rev-vdW-DF2 run on clean Ru(0001), band of the antisymmetric C-H stretch of CH3 bonded to O (2 modes per cell) at the reacting site before the step OMe* → H2C=O* + H* (earlier: OMe is adsorbed alone), in-plane cell area of 1.0 nm² (remark: such values missed their lab check in r2SCAN+rVV10) finished: harmonic band position averaged over modes with intensities as weights = 3012 cm⁻¹